phonons alone in r²SCAN, at 300 K run on AlGaZnZr [Pmmm] finished: r2SCAN electron mean free path at 300 K = 21.8 nm
phonons alone in r²SCAN, at 300 K run on SrPtSb [P-6m2] finished: r2SCAN electron mean free path at 300 K = 6.3 nm
phonons alone in r²SCAN, at 300 K run on CaPtH2 [P4/mmm] finished: r2SCAN electron mean free path at 300 K = 15.0 nm
phonons alone in r²SCAN, at 300 K run on AlZn₃CuCa [P-6m2] finished: r2SCAN electron mean free path at 300 K = 9.3 nm
phonons alone in r²SCAN, at 300 K run on PtBa₂ [R-3m] finished: r2SCAN electron mean free path at 300 K = 18.5 nm
phonons alone in r²SCAN, at 300 K run on PtBaAs [P6₃/mmc] finished: r2SCAN electron mean free path at 300 K = 2.5 nm
phonons alone in r²SCAN, at 300 K run on ScZr2NbC4 [I4/mmm] finished: r2SCAN electron mean free path at 300 K = 9.2 nm
phonons alone in r²SCAN, at 300 K run on PdBaAs [P6₃/mmc] finished: r2SCAN electron mean free path at 300 K = 5.8 nm